Compound; Symmetry; Case; Theory; Remark; Result
monoclinic hafnium dioxide; P21/c, monoclinic; niobium–scandium defect pair (Nb_Hf–Sc_Hf), in its lowest form at each charge; DD-r2SCAN; not checked against measurements; "(0/-) level relative to the valence band maximum 4.40 eV; pressure coefficient of the energy separation from the VBM up to the (0/-1) level 24 meV/GPa; pressure coefficient of the energy separation from the (0/-1) level up to the CBM -16 meV/GPa"
germanium interstitial in amorphous Ta2O5; -; charge +4, Fermi level at mid-gap, mean over cells' lowest sites; HSE06 on r2SCAN geometries; "not checked against measurements; a learned potential made the glass"; solution energy with a gas-phase Ge atom as reference -5.82 eV
amorphous GaZnO_x (Ga/Zn = 1/2); -; "H atom (neighbours Zn at 1.64 Å (which has 3 O), Zn at 1.67 Å (3 O); nearest O at 2.89 and 2.89 Å) at an O vacancy holding two H (charge +2; as one H on metal and a hydroxyl; the missing O was bonded to 1 Ga and 3 Zn; nearest metals Zn at 1.7 Å, Zn at 2.0 Å, Zn at 2.9 Å, Ga at 3.0 Å and Zn at 3.1 Å)"; r2SCAN; "such values missed their lab check, which had only other elements; a learned potential made the glass; includes a lasting rearrangement of the glass; the sign means little, as η is near 1"; "²H NMR quadrupolar coupling parameter C_Q 0.048 MHz; asymmetry parameter of the nuclear quadrupole interaction 1"
P21/c HfO2 with 3.12% of the cations replaced by La and 3.12% by V; -; stress-free, one quasi-random Hf30LaVO64 cell; r2SCAN; not checked against measurements; energy above the polar orthorhombic phase (Pca2_1) -45.0 meV per formula unit
interstitial O near the interface of amorphous ZrO2 on amorphous SiO2; -; 0.4 Å into the amorphous ZrO2 from interface 1, bonded to 1 O + 1 Zr at charge +2, bonded to 1 Si + 1 Zr at charge -2; HSE06; "one site in one model; includes a wider rearrangement of the stack; not converged with the cell's size; this method missed its lab check"; "trap energy ET − EV for the 0/-2 transition, with respect to the a-SiO2 valence band 2.12 eV; thermodynamic transition level (0/-2), energy below the conduction band minimum of amorphous SiO2 5.36 eV"
germanium-I; -; bismuth–carbon defect pair (Bi_Ge–C_Ge), in its lowest form at each charge; HSE06; -; "thermodynamic transition level ε(0/-1) relative to the valence band maximum at a hydrostatic volumetric strain of -1.5% 0.628 eV; thermodynamic transition level ε(0/-1) relative to the valence band maximum at a hydrostatic volumetric strain of +1.5% 0.593 eV; (0/-1) transition level above the valence band maximum under -2% biaxial (001) in-plane strain, for the lowest-energy orientation 0.524 eV; (0/-1) transition level above the valence band maximum under +2% biaxial (001) in-plane strain, for the lowest-energy orientation 0.386 eV; Fermi level above EV at which the stable charge state changes between 0 and -1, for the lowest-energy defect orientation at -1% strain under uniaxial stress along [110] 0.534 eV; Fermi level above EV at which the stable charge state changes between 0 and -1, for the lowest-energy defect orientation at +1% strain under uniaxial stress along [110] 0.542 eV"
acetylacetone (enol) adsorbed on α-cristobalite SiO2(101) with 4.9 OCH3 per nm²; -; coverage 0.61 per nm², intact; RPBE-D3//r2SCAN+rVV10; "not checked against measurements; distant slab atoms move, so it may depend on the cell's size"; adsorption energy E_ads (negative = exothermic) -0.47 eV
gaseous HfCp(OH)2; -; name: (cyclopentadienyl)dihydroxohafnium; binary-encounter-Bethe (BEB) theory on G0W0 levels//ωB97X-D3(BJ); not checked against measurements; "total electron-impact ionization cross section at the peak 21.7 Å²; E(σ_max) for electron-impact ionization 73 eV"
rearranged fluorinated wurtzite ZnO(10-10) with surface F, after 1.5 O/nm² are each replaced by 2 F; -; reaction O(surface) + 2 HF(g) → 2 F(surface) + H2O(g), 1.34 nm² cell; RPBE//r2SCAN+rVV10; "not checked against measurements; a rebuilt layer, which a real surface needn't reach"; "mean ΔE_rxn from zero up to this coverage 0.13 eV; average reaction energy from 0.7 per nm² to this coverage 0.67 eV"
In-Ga-Zn oxide (amorphous, 2:3:1 metal atomic ratio); -; "O atom (bonded to 4 In; 3.43 Å from the defect) at interstitial H (charge -1; as a hydroxyl; nearest metals In at 2.6 Å, In at 2.7 Å, In at 2.7 Å, In at 2.8 Å and In at 2.9 Å)"; LAK on r2SCAN geometries; "such values missed their lab check; a learned potential made the glass; it may ionize in a larger cell; metals trap two of the electrons, and in HSE06 such forms are almost never as stable as charge +1; includes a lasting rearrangement of the glass"; ¹⁷O QCC (C_Q) -1.68 MHz
S on O's site near the interface of amorphous SiO2 on monolayer MoS2; -; 3.2 Å into the amorphous SiO2 from interface 2, at a site bonded to 2 Si; r2SCAN+rVV10; "one site in one model; shallow levels aren't counted"; stable charge state across the band gap of monolayer MoS2 0.00 e
gaseous SnF(OH); -; name: fluoro(hydroxo)tin; G0W0@ωB97X-D3(BJ)//ωB97X-D3(BJ); -; electron binding energy of occupied level 1, numbered downward from the highest with degenerate levels taken together 10.7 eV
Cp adsorbed on Ir(211) precovered with 5.5 O per nm²; -; 1.09 nm² cell; rev-vdW-DF2; -; "q_Bader(ads) 0.11 e; work function shift upon adsorption -0.97 eV; highest unscaled harmonic adsorbate frequency ω_max 3125 cm-1"
amorphous In-Zn oxide (In:Zn = 1:2); -; "Zn atom (bonded to 3 O and 1 H; to 4 O without the defect; 1.94 Å from the defect) at an O vacancy holding one H (charge -1; as H on metal; the missing O was bonded to 4 Zn; nearest metals Zn at 1.7 Å, Zn at 1.7 Å, Zn at 1.9 Å, Zn at 2.3 Å and Zn at 3.2 Å)"; LAK on r2SCAN geometries; "such values missed their lab check; a learned potential made the glass; it may ionize in a larger cell; metals trap two of the electrons, and in HSE06 such forms are almost never as stable as charge +1"; zinc-67 quadrupolar coupling C_Q -20.0 MHz
Al(CH3)F* dissociation into AlF* and CH3* on the Al/Ru-terminated RuAl(110) surface; -; -; optB88-vdW//rev-vdW-DF2; "the same calculation in rev-vdW-DF2 missed its lab check; no saddle, as the path falls straight to the products"; barrier along the proposed path, relative to the adsorbed reactant 0.01 eV
zircon-type hafnium(IV) silicate; -; nitrogen–nitrogen defect pair (N_O–N_O), charge -1, spin 1/2, about C1 symmetry, nucleus: Hf with 7 O at 2.10 to 2.34 Å and 1 N at 2.19 Å, 4.74 Å from the atom with the most spin; r2SCAN on HSE06 geometries; this charge is never the stable one; net spin within the atom's Voronoi cell 0.011 electrons
a regular Si-Si bond with added 2 H near the interface of SiO2 on relaxed Si0.5Ge0.5(001); -; 0.7 Å into the Si0.5Ge0.5 from interface 2; HISS; "one site in one model; one charge is only metastable; the passivant doesn't stay bonded at the defect; the same calculation in HSE06 missed its lab check"; "ε(+2/+1) − E_VBM, Si0.5Ge0.5 -0.14 eV; ε(+2/0) − E_VBM, Si0.5Ge0.5 -1.22 eV"
reaction [Ge(H2O)4]²⁺ + HPO4²⁻ ⇌ [Ge(H2PO4)(OH)(H2O)] + 2 H2O in aqueous solution; -; ligand, in any protonation state: phosphate; ωB97M-V/SMD//B3LYP-D4 with no outer waters; "this method missed its lab check; the method's mean absolute error on like measurements is 9.3 log units"; "log10 of the association constant at 25 °C 30.5; standard reaction Gibbs energy at 25 °C -174.1 kJ mol⁻¹"
CH2CCHNCH2* → CH2CCHNCH* + H* on Al/Cu-terminated θ-CuAl2(101); -; -; harmonic transition-state theory on RPBE//rev-vdW-DF2; -; "log10 of the forward rate coefficient in s⁻¹ at 200 °C 2.4; log10 of the forward rate coefficient in s⁻¹ at 300 °C 4.3; log10 of the forward rate coefficient in s⁻¹ at 400 °C 5.7; log10 kb (s⁻¹ per site, unit coverages) at 300 °C 7.6; log10 of the reactive sticking coefficient at 300 °C -3.0"
bare CoSi2(111), ending in a Si-Co-Si trilayer; -; ordered monolayer of the thiol C10H5F17S (R-SH → RS* + ½ H2, R = 1H,1H,2H,2H-perfluorodecyl), 2.73 molecules per nm², 1 per cell; optB88-vdW on rev-vdW-DF2 geometries; "not checked against measurements; noisy by about 0.05 eV"; work function of the bare surface 5.31 eV
amorphous SrTiO3; -; reaction Sr-O + HF → Sr-F + H-O of one molecule with one Sr-O bond, lowest found in a search over such bonds; rev-vdW-DF2 on r2SCAN+rVV10 geometries; "the same calculation in r2SCAN+rVV10 missed its lab check on reaction energies; a learned potential made the glass; the search is unsure in glasses with a metal; the attacked bond doesn't fully break"; energy of the product minus that of the free molecule plus the empty glass -1.89 eV
gaseous SnCpCl3; -; name: trichloro(cyclopentadienyl)tin; binary-encounter-Bethe (BEB) theory on G0W0 levels//ωB97X-D3(BJ); not checked against measurements; E(σ_max) for electron-impact ionization 68 eV
am-In2O3; -; "O atom (bonded to 4 In; 3.38 Å from the defect) at an O vacancy holding two H (charge +2; as one H on metal and a hydroxyl; the missing O was bonded to 4 In; nearest metals In at 2.1 Å, In at 2.1 Å, In at 2.4 Å, In at 2.6 Å and In at 3.5 Å)"; r2SCAN; "such values missed their lab check; a learned potential made the glass"; "¹⁷O QCC (C_Q) -2.40 MHz; asymmetry parameter of the nuclear quadrupole interaction 0.56"
Ti5Si3; P63/mcm; Zr migration by the vacancy mechanism, on Ti's site, paired with a vacancy of Ti; r2SCAN; "not checked against measurements; a structure wasn't relaxed in its final electronic state"; vacancy–solute binding energy, positive for attraction 0.02 eV